r2SCAN+rVV10 run on CmH₂Br [R3̄m, no. 166] finished: average Bader volume of Cm = 18.2 Å^3, mean H Bader volume = 7.5 Å^3, mean Br Bader volume = 32.9 Å^3
r²SCAN run on Sr2RhIrAl4 [Amm2] finished: mean Sr Bader volume = 20.5 Å^3, mean Rh Bader volume = 36.9 Å^3, mean Ir Bader volume = 41.4 Å^3, mean Al Bader volume = 14.4 Å^3
r²SCAN run on Ag3Al5 [Amm2] finished: mean Ag Bader volume = 20.3 Å^3, mean Al Bader volume = 14.1 Å^3
r²SCAN run on Mg₂InSn₂ [P4/mbm, no. 127] finished: mean Mg Bader volume = 7.8 Å^3, mean In Bader volume = 29.4 Å^3, mean Sn Bader volume = 40.2 Å^3
r²SCAN run on VIr₃Al₂ [P4/mmm, no. 123] finished: mean V Bader volume = 9.3 Å^3, mean Ir Bader volume = 21.3 Å^3, mean Al Bader volume = 4.1 Å^3
r²SCAN run on NaCr₃V₂Se₈ [C2/m, no. 12] finished: mean Na Bader volume = 11.9 Å^3, mean Cr Bader volume = 10.7 Å^3, mean V Bader volume = 10.6 Å^3, mean Se Bader volume = 28.8 Å^3
r²SCAN run on Mn2FeSi [I4/mmm] finished: mean Mn Bader volume = 11.5 Å^3, mean Fe Bader volume = 11.4 Å^3, mean Si Bader volume = 14.2 Å^3
r²SCAN run on TiCr₂B₂ [I4/mmm, no. 139] finished: mean Ti Bader volume = 8.9 Å^3, mean Cr Bader volume = 10.0 Å^3, mean B Bader volume = 10.4 Å^3
r²SCAN run on Ca₅Bi [Cmmm, no. 65] finished: mean Ca Bader volume = 28.0 Å^3, mean Bi Bader volume = 64.2 Å^3
r²SCAN run on Sc₂RuAl [Fm3̄m, no. 225] finished: mean Sc Bader volume = 10.9 Å^3, mean Ru Bader volume = 27.8 Å^3, mean Al Bader volume = 21.1 Å^3
r2SCAN+rVV10 run on Rb4BeSb2 [R-3m] finished: mean Rb Bader volume = 34.3 Å^3, mean Be Bader volume = 6.5 Å^3, mean Sb Bader volume = 74.6 Å^3
r²SCAN run on Eu₃VO₆ [Cmc2₁, no. 36] finished: mean Eu Bader volume = 17.2 Å^3, mean V Bader volume = 8.0 Å^3, mean O Bader volume = 15.5 Å^3
r²SCAN run on CuTiTaS4 [Imma] finished: mean Cu Bader volume = 13.2 Å^3, mean Ti Bader volume = 9.5 Å^3, mean Ta Bader volume = 12.6 Å^3, mean S Bader volume = 22.6 Å^3
r2SCAN+U run on RbK₂PuI₆ [R3, no. 146] finished: mean Rb Bader volume = 30.9 Å^3, mean K Bader volume = 23.9 Å^3, mean Pu Bader volume = 23.3 Å^3, mean I Bader volume = 59.6 Å^3
r2SCAN+rVV10 run on Ba₄RhAgZn₂ [P6̄m2, no. 187] finished: mean Ba Bader volume = 47.8 Å^3, mean Rh Bader volume = 32.0 Å^3, mean Ag Bader volume = 30.7 Å^3, mean Zn Bader volume = 24.3 Å^3
r²SCAN run on La₁₁Rh₄Ag₉ [Cmmm, no. 65] finished: mean La Bader volume = 23.7 Å^3, mean Rh Bader volume = 23.9 Å^3, mean Ag Bader volume = 28.7 Å^3
r²SCAN run on MgZn₂S₃ [Imm2, no. 44] finished: mean Mg Bader volume = 6.3 Å^3, mean Zn Bader volume = 13.3 Å^3, mean S Bader volume = 30.2 Å^3
r²SCAN run on Zr5Rh6In [Immm] finished: mean Zr Bader volume = 13.2 Å^3, mean Rh Bader volume = 21.0 Å^3, mean In Bader volume = 17.9 Å^3
r²SCAN run on La₃CeO₄Se₃ [Amm2, no. 38] finished: mean La Bader volume = 20.0 Å^3, mean Ce Bader volume = 18.6 Å^3, mean O Bader volume = 14.4 Å^3, mean Se Bader volume = 31.4 Å^3
r2SCAN+U run on RbMgPuBr₆ [P3̄1c, no. 163] finished: mean Rb Bader volume = 30.4 Å^3, mean Mg Bader volume = 6.0 Å^3, mean Pu Bader volume = 21.7 Å^3, mean Br Bader volume = 42.5 Å^3
r²SCAN run on Sr₆Pd₂Zn [P3̄1m, no. 162] finished: mean Sr Bader volume = 30.6 Å^3, mean Pd Bader volume = 52.8 Å^3, mean Zn Bader volume = 76.7 Å^3
r²SCAN run on SrLa7 [Immm] finished: mean Sr Bader volume = 27.9 Å^3, mean La Bader volume = 42.6 Å^3
r2SCAN+rVV10 run on V₂MoO₈ [Cm, no. 8] finished: mean V Bader volume = 6.7 Å^3, mean Mo Bader volume = 8.9 Å^3, mean O Bader volume = 14.5 Å^3
r²SCAN run on Sr₃AlSi₃ [C2/m, no. 12] finished: mean Sr Bader volume = 21.1 Å^3, mean Al Bader volume = 13.2 Å^3, mean Si Bader volume = 35.7 Å^3
r²SCAN run on PdPt₃Zn₇ [Cmcm, no. 63] finished: mean Pd Bader volume = 16.6 Å^3, mean Pt Bader volume = 19.7 Å^3, mean Zn Bader volume = 12.5 Å^3
r²SCAN run on Fe2ZnC [R3m] finished: mean Fe Bader volume = 10.0 Å^3, mean Zn Bader volume = 13.8 Å^3, mean C Bader volume = 8.2 Å^3
r²SCAN run on SrBi₂F₁₁ [Ibam, no. 72] finished: mean Sr Bader volume = 16.5 Å^3, mean Bi Bader volume = 12.7 Å^3, mean F Bader volume = 15.8 Å^3
r2SCAN+rVV10 run on CsCuPaTe₃ [Cmcm, no. 63] finished: mean Cs Bader volume = 38.6 Å^3, mean Cu Bader volume = 16.6 Å^3, mean Pa Bader volume = 22.8 Å^3, mean Te Bader volume = 44.3 Å^3
r²SCAN run on GdY2PtAu2In3 [Amm2] finished: mean Gd Bader volume = 18.0 Å^3, mean Y Bader volume = 15.9 Å^3, mean Pt Bader volume = 25.9 Å^3, mean Au Bader volume = 29.9 Å^3, mean In Bader volume = 22.5 Å^3
r²SCAN run on TiPt9In2 [P4/mmm] finished: mean Ti Bader volume = 8.7 Å^3, mean Pt Bader volume = 17.2 Å^3, mean In Bader volume = 12.8 Å^3
r²SCAN run on Ti₂MnCo₃ [P3̄m1, no. 164] finished: mean Ti Bader volume = 9.6 Å^3, mean Mn Bader volume = 12.0 Å^3, mean Co Bader volume = 15.2 Å^3
r²SCAN run on Zn2VN3 [Cmc21] finished: mean Zn Bader volume = 10.4 Å^3, mean V Bader volume = 7.8 Å^3, mean N Bader volume = 13.4 Å^3